DFT results

According to HSE06, Y3Sc3In2N8 in P2/m has a computed band gap of 1.8 eV. At the r2SCAN+D4 level, C₁₄H₈Se₂ in P2₁/c, monoclinic shows a computed band gap of 2.6 eV. At the HSE06+D3 level, C₁₀H₆Br₂N₂O₄ in P1̄, triclinic shows a computed band gap of 2.3 eV. According to vdW-DF3-opt1, Ta₃WTi₂C₆ in P3̄m1, trigonal has a computed band gap of 0.0 eV.